Computed values

compound  space group  theory  static dielectric constant ε<sub>s</sub> (AMSET input)  effective polar phonon frequency in energy units [meV]
ScIn3S6  R3  phonons at Γ and the response to a field (r²SCAN+rVV10)  19.2  38
CdZn3S4  Pmn21  phonons at Γ and the response to a field (r²SCAN)  8.7  40